At the r2SCAN level, a neutral C vacancy (site 3 of 4) in Zr6TiC7 (R-3m) (42-atom cell) shows a mean outward shift of the defect site's first shell of neighbours of 0.107 Å and a largest shift of a host atom of 0.107 Å.
At the r2SCAN level, AgF2H4Sb (I4/mmm) (remark: doubtful: the cell and its end members may not have kept one structure) shows an energy of mixing from AgSbF6 and AgSbH6 in the Fm-3m structure of -3.505 meV/atom.